A Ga atom (neighbours O at 1.83, 1.83, 1.87 and 1.88 Å; nearest metal Ga at 2.91 Å; 2.17 Å from the defect) at an O vacancy (charge +2; the missing O was bonded to 4 Ga; nearest metals Ga at 2.1 Å, Ga at 2.2 Å, Ga at 2.3 Å, Ga at 2.4 Å and Ga at 3.3 Å) in amorphous Ga2O3 was studied in r²SCAN (remark: such values missed their lab check; a learned potential made the glass), where its NQCC C_Q for Ga-71 equals 29.1 MHz and its electric field gradient asymmetry parameter equals 0.68.

Within LAK on r2SCAN geometries, a Ga atom (bonded to 4 O; 3.56 Å from the defect) at interstitial H (charge -1; as H on metal; nearest metals Zn at 1.7 Å, Zn at 1.7 Å, In at 2.6 Å, Ga at 3.3 Å and Zn at 3.3 Å) in amorphous InGaZnO4 (remark: such values missed their lab check; a learned potential made the glass; usually not the lowest form at this charge) is found to have a NQCC C_Q for Ga-71 of 19.7 MHz.

A Ga atom (bonded to 5 O; 3.82 Å from the defect) at interstitial H (charge -1; as H on metal; nearest metals Ga at 1.6 Å, Ga at 2.6 Å, Ga at 3.1 Å, Ga at 3.2 Å and Ga at 3.3 Å) in amorphous indium gallium oxide with an atomic In:Ga ratio of 1:5 was studied in HSE06 on r2SCAN geometries (remark: such values missed their lab check; a learned potential made the glass; usually not the lowest form at this charge), where its NQCC C_Q for Ga-71 equals 12.3 MHz.